Os lattice-matched in-plane to an Ag(110) substrate; r2SCAN+rVV10; equi-biaxial in-plane strain referenced to volume-matched fcc (110) (positive = tensile) 6.8 %
4H-SiC, (O_{C} + O_{C}) complex, 4H polytype, charge -1, spin 1/2, on the hexagonal site of C and the hexagonal site of C, about C1 symmetry, nucleus: Si with 1 O at 1.86 Å and 3 C at 1.92 to 1.94 Å, with the most spin; DD-PBE0 on HSE06 geometries (remark: the isotropic part lacks core polarization); Fermi-contact hyperfine coupling a for silicon-29 -248 MHz; ²⁹Si anisotropic hyperfine parameter b (with A∥ = a + 2b) -23.3 MHz
gaseous GeMe2(NSi2H6), name: (disilylamido)dimethylgermanium; ωB97M-V//ωB97X-D3(BJ) (remark: not checked against measurements); adiabatic electron affinity EA_ad 1.95 eV
selenium–platinum neutral-atom pair in isolation, most stable electronic state found within the spin-unrestricted approach; scalar-relativistic r2SCAN; ⟨S²⟩ at 1.4 Å 2.02; ⟨S²⟩ at 1.5 Å 2.02; ⟨S²⟩ at 1.6 Å 2.02; ⟨S²⟩ at 1.8 Å 2.02; ⟨S²⟩ at 2 Å 2.02
HfCl4 adsorbed on fluorinated α-Al2O3(1-102), with 8.2 terminal F and 8.2 bridging F per nm², coverage 0.82 per nm², reacted: split into HfCl3 (on F) and Cl (on Al), 1 Hf-Cl bond opened; ωB97M-V//r2SCAN+rVV10 (remark: not checked against measurements; the surface is metastable, as it has a lower form; other products may be lower); reactive chemisorption energy, gas-phase reference (negative = exothermic) -2.11 eV
Ge–H bond cleavage by H2O in the GeH(SiH3)(OH)–H cluster model of SiGe in aqueous solution, +3 explicit H2O, pure H2O, direct, no adduct; PBE0-D3(BJ)/SMD//B3LYP-D4 (remark: this method missed its lab check); ΔGRC relative to isolated reactants (T = 25 °C) 12.2 kJ mol⁻¹; relative Gibbs free energy of the TS for Ge–O formation, Ge–H cleavage and 3 H transfers at 25 °C (separated reactants = 0) 148.3 kJ mol⁻¹; relative free energy of the product complex (PC) at 25 °C, with the sum of the isolated reactants set to zero 0.8 kJ mol⁻¹
the aqueous oxidation of the In-Sb bond of InCl2(H2O)-SbH2 (a cluster model of InSb) by H2O2, 3 further explicit waters, etchant at 1 mol/L, multistep oxidation; PBE0-D3(BJ)/SMD//B3LYP-D4 (remark: this method missed its lab check; in ωB97M-V/SMD it lies below a neighboring minimum, so is no barrier from that side; the vibrations don't confirm a saddle; includes the metal's uptake of water; the metal may hold too few waters); Gibbs energy ΔG of the In–Sb bond-breaking transition state TS3 at 25 °C referenced to infinitely separated reactants -235.4 kJ mol⁻¹
the gas-phase reaction LaCp3 + NH3 → LaCp2(NH2) + CpH; CCSD(T)//PBE0-D3(BJ) (remark: not checked against measurements; the saddle lies below the separated products; the barrier from the reactants' complex may be much higher); enthalpy of activation at 298 K (one step, relative to separated reactants) 90.5 kJ mol⁻¹
RbTe6 [C2/c], structure optimized with r2SCAN, axes chosen so that c > a > b; HSE06 + Boltzmann transport with a constant relaxation time (remark: the same calculation in r2SCAN missed its lab check on Hall coefficients for a constant mean free path; without dispersion, so weakly bound layers or chains may lie too far apart; so anisotropic that a polycrystal's value can lie far from the mean; numerically unsure, as it hardly conducts in one direction); low-field ordinary Hall constant at 295 K, averaged over field directions (positive if hole-like) 50.1 ×10⁻¹⁰ m³/C
Si0.5Ge0.5(001)-2×1 with co-adsorbed H on surrounding sites, reaction Si2H6(g) → SiH3* + SiH3* (dissociative adsorption) at the two atoms of one dimer (bare Si and bare Si), 2.46 nm² surface cell; transition-state theory on r2SCAN+rVV10 (remark: this method missed its lab check on barriers; one random arrangement of the alloy); base-10 logarithm of the rate constant (s⁻¹) at 800 °C, with the adsorbed state as the initial state 10.0; base-10 logarithm of the rate constant (s⁻¹) at 1000 °C, with the adsorbed state as the initial state 10.3
atomic B adlayer on Co(0001), surface cell area 0.85 nm²; rev-vdW-DF2 (remark: not checked against measurements; lies above a mixture of thinner and denser layers in rev-vdW-DF2; may be far too high, as forms that rebuild the surface were set aside); mean formation energy per adsorbate at 12.9 per nm², against BH3(g) and H2(g) -1.10 eV
reaction Ir(C2H4)2(Cp)* → Ir(cyclo[CCHCHCHCH])(C2H4)2* + H* on Ir(211) precovered with 5.5 H per nm², surface cell area 1.82 nm²; rev-vdW-DF2; C-H bond length in the transition state (breaking bond) 1.54 angstrom; magnitude of the TS imaginary frequency with the slab atoms held fixed 756 cm⁻¹; q_ads(TS), net Bader charge -0.40 e; ZPE correction to the forward barrier -0.17 eV
TiSi2 [Cmcm], point defect H_{i}, another low-energy site, H with 2 Si and 2 Ti neighbors, 1.56 Å from the nearest ideal Si lattice position; PBEsol on rescaled r2SCAN geometries (remark: not checked against measurements); energy above the r2SCAN ground-state configuration (H coordinated by 2 Si and 2 Ti, ZPE not included) 0.05 eV
monoclinic HfO2, (V_{O} + H_{i}) complex, charge +1, at a 3-fold site of O, C1 symmetry, local vibrational mode: the highest of 2; PBEsol at r2SCAN's lattice (remark: the H fills the vacancy); harmonic wavenumber ν̃ 1320 cm⁻¹
aqueous conversion of [RuF(H2O)5]³⁺ (octahedral, triplet) to [RuF(H2O)5]³⁺ (octahedral, singlet); PBE0-D3(BJ)/SMD//B3LYP-D4 with no outer waters (remark: not checked against measurements); ΔG⦵ at 25 °C 80.9 kJ mol⁻¹
melt-quenched amorphous InGaZnO4 (quench rate 3 K/ps), Zn atom (bonded to 5 O at 2.03 to 2.18 Å), defect-free quenched configuration #8; LAK on r2SCAN geometries (remark: such values missed their lab check; a learned potential made the glass); ⁶⁷Zn NQCC (C_Q) 23.0 MHz
monoclinic P21/c ZrO2 doped with 6.25% Si on the cation sites, lattice-matched to the polar phase's (001) plane under +2% biaxial strain, own minimum-energy orientation, cation disorder from a single Zr30Si2O64 SQS; HSE06 on r2SCAN+rVV10 geometries (remark: not checked against measurements); calculated electronic band gap (counting any defect levels) 5.4 eV
SrTiO3 glass, reaction Sr-O + H2O → Sr-OH + H-O of one molecule with one Sr-O bond, at a representative 2.59 Å Sr–O bond, with the attacked Sr coordinated by 7 O, and the leaving O by 1 Ti and 3 Sr at 106°, 110° and 118° to that bond; transition-state theory on r2SCAN+rVV10 (remark: not checked against measurements; a learned potential made the glass; other bonds change too; the attacked bond doesn't fully break; no tunnelling or back reaction); log₁₀(k0/s⁻¹) at 25 °C, with the zero-point term absorbed into the prefactor k0 14.3; log₁₀(k0/s⁻¹) at 400 °C, with the zero-point term absorbed into the prefactor k0 13.4; log₁₀(k0/s⁻¹) at 900 °C, with the zero-point term absorbed into the prefactor k0 13.1
dissociation of adsorbed CH2NH into adsorbed CHNH and H on the Al/Co-terminated CoAl(110) surface; r2SCAN+rVV10//rev-vdW-DF2 (remark: the same calculation in rev-vdW-DF2 missed its lab check; the slab's lower magnetic state isn't used); intrinsic activation energy of the surface step, from the adsorbed reactant 0.07 eV; apparent activation energy relative to the gas-phase reactant -2.30 eV
a shorted capacitor of tetragonal (P4mm) BaTiO3 (001) between SrO-ended SrRuO3(001) electrodes, 17 cation planes thick, ending in TiO2, cubic perovskite SrRuO3 strained to fit the film, abrupt single-domain model, with Al in place of all the outermost cations at its top interface, polarized toward the top interface; r2SCAN+rVV10 (remark: the same calculation in HSE06 missed its lab check; sensitive to spin); n-type Schottky barrier with polarisation pointing away from the interface 1.30 eV; n-type SBH (polarization into the interface) 1.34 eV; Schottky barrier for holes ΦBp (P away from the contact) 0.92 eV; Schottky barrier for holes ΦBp (P toward the contact) 0.89 eV
reaction Cu(hfac)2* → Cu(CF3C(O)CC(CF3)O)(hfac)* + H* on Al-terminated θ-CuAl2(001) precovered with 3.8 CH3 per nm², 1.83 nm² cell, hfac: hexafluoroacetylacetonate; harmonic transition-state theory on optB88-vdW//rev-vdW-DF2 (remark: the same calculation in rev-vdW-DF2 missed its lab check on clean surfaces' barriers; the surface itself rearranges; it may split as it lands; the search may have missed a lower arrangement of the layer; may be too fast, as any rise to the separated fragments isn't counted); log10 of the forward rate constant in s⁻¹ at 200 °C -10.6; log10 of the forward rate constant in s⁻¹ at 300 °C -6.4; log10 of the forward rate constant in s⁻¹ at 400 °C -3.5
bare cubic TaN(100), distorted, surface Ta atom (bonded to 5 N, and to O of the adsorbate; 0.6 Å below the adsorbate-free surface's top heavy atom) beside reacted acetic acid (split into C2H3O (on Ta) and OH (on Ta)), coverage 0.65 per nm²; PBEsol ΔSCF on r2SCAN+rVV10 geometries (remark: its lab check passed, but had no case like this; the thin slab distorts; the surface is metastable, as it has a lower form; the slab is probably too thin, so it may be 0.4 eV off; other products may be lower); ΔBE(Ta 4f7/2) vs. the substrate peak -0.19 eV
Ge-I, point defect Ni_{i}; HSE06 hybrid DFT (remark: a lower state may be missing; a further charge may be stable; a charge may not be stable; this method missed its lab check); highest stable charge q 1 e; lower end of the stable charge-state range 0.00 e
Al(CH3CH(CH3)O)(CH3)* on Al-terminated Al3Ti(110); optB88-vdW//rev-vdW-DF2 (remark: the same calculation in rev-vdW-DF2 missed its lab check); ΔE_form (ref. Al(s), CH4(g), H2O(g), H2(g)) -0.04 eV
Mo [Im-3m], free-standing wire, 1.64 nm across and running along [111],, longitudinal transport at 300 K, 37 atoms per period; PBEsol + non-self-consistent spin-orbit coupling on rescaled r2SCAN geometries (remark: not checked against measurements; the k-mesh may miscount a channel); Sharvin conductance 36.4 G₀; ballistic conductance per unit area 1.35 ×10¹⁵ S/m²; ballistic conductance per unit area relative to bulk 1.05; σ/σ_bulk in the constant relaxation time approximation with τ = τ_bulk 0.709
polar o-Hf0.5Zr0.5O2 with 6.25% of the cations replaced by Sr and 3.12% of the O sites left vacant as compensation, film orientation (111), 0% biaxial strain, Hf15Zr15Sr2O62 simulation cell, one quasi-random structure; r2SCAN+rVV10 (remark: not checked against measurements); mean static dielectric constant at fixed strain 23.2; film k value (static, out-of-plane, fixed strain) 23.9; mean electronic dielectric constant 4.77; κ along the long axis a (static, fixed strain) 20.8; static relative permittivity εr along the b axis at constant strain 23.4; ε33^S (static, polar axis c) 25.4
cubic InAs [F-43m], point defect Cd_{In}, under the most favourable growth conditions for the dopant, Δμ_Cd = -0.19 eV and Δμ_In = -0.62 eV relative to the elemental phases; r2SCAN+rVV10 with HSE06 band edges (remark: not checked against measurements); charge-state -1 formation energy (EF at the VB maximum) 0.75 eV; defect formation energy with EF halfway between the VBM and CBM 0.54 eV
hydroxylated monoclinic ZrO2(-111), with 4.5 bridging OH per nm², N atom (bonded to 2 C and Si, and to Zr of the surface; one of 2 alike) of intact adsorbed SiMe2(NMe2)2, coverage 0.75 per nm²; r2SCAN ΔSCF on r2SCAN+rVV10 geometries (remark: not checked against measurements; a bond of the surface opens); N 1s BE shift referenced to N attached to 2 C and one Si in BDMADMS vapor 0.22 eV; initial-state N 1s binding-energy shift vs. N bound to 2 C and Si in gas-phase bis(dimethylamino)dimethylsilane 1.56 eV; final-state contribution to the N 1s binding-energy shift relative to N bonded to 2 C and Si in gas-phase SiMe2(NMe2)2 -1.34 eV
amorphous In2O3, O atom (bonded to 3 In; 3.03 Å from the defect) at interstitial H (charge -1; as H on metal; nearest metals In at 1.9 Å, In at 2.0 Å, In at 2.9 Å, In at 3.0 Å and In at 3.2 Å); HSE06 on r2SCAN geometries (remark: such values missed their lab check; a learned potential made the glass; usually not the lowest form at this charge); ¹⁷O quadrupolar coupling constant C_Q 6.19 MHz
electron-impact dissociative attachment of HfF2Cl gas forming HfFCl and F⁻; B2GP-PLYP-D3(BJ)//ωB97X-D3(BJ) (remark: not checked against measurements); 0 K thermochemical limit for the reaction 3.44 eV
a-In-Ga-O (cation ratio In:Ga = 1:2), In atom (with a share of the trapped electrons; neighbours O at 2.21, 2.28, 2.32 and 2.48 Å; nearest metal Ga at 2.95 Å; 1.77 Å from the defect) at an O vacancy (charge 0; the missing O was bonded to 2 In and 2 Ga; nearest metals Ga at 1.8 Å, In at 1.8 Å, Ga at 2.2 Å, In at 2.8 Å and Ga at 3.5 Å); r2SCAN ΔSCF (remark: not checked against measurements; a learned potential made the glass; includes a lasting rearrangement of the glass); In 3d BE shift vs. mean In BE of the defect-free film -0.72 eV
gaseous GaH3(SMe2); PBE0-D3(BJ); closest Ga-H separation between the central atom and its ligands 1.561 angstrom; longest gallium-hydrogen distance from centre to ligand 1.572 angstrom; r(Ga-S) between the central atom and the ligand 2.481 angstrom; intrinsic atomic orbital (IAO) charge of the central Ga atom 0.19 e; net Bader charge on the Ga center 1.14 e